Computed values

| crystal | symmetry | theory | density [g cm⁻³] | energy relative to the most stable decomposition products [meV/atom] | E_coh [eV/atom] | electronic density of states at the Fermi level N(EF) [per eV per atom] |
|---|---|---|---|---|---|---|
| W3Co2C | P4132 | r²SCAN | 15.10 | 147 | 6.74 | 0.83 |